Computed values

According to ωB97M-V//ωB97X-D3(BJ), gaseous Ni(PH3) (name: (phosphine)nickel) has a nickel 3d content of the orbital vacated by vertical electron removal of 98 % and a r_rms of the orbital vacated on vertical ionisation of 0.8 Å.
According to PBEsol on HSE06 geometries, a vacant N site (Va_N) in orthorhombic Si2N2O [Cmc21] (charge -2, spin 1/2, about C1 symmetry, nucleus: Si with 1 O at 1.64 Å and 3 N at 1.68 to 1.75 Å, 3.24 Å from the atom with the most spin) (remark: the isotropic part lacks core polarization) has a ²⁹Si Fermi contact term of -65.6 MHz and a ²⁹Si anisotropic hyperfine parameter b (with A∥ = a + 2b) of -2.96 MHz.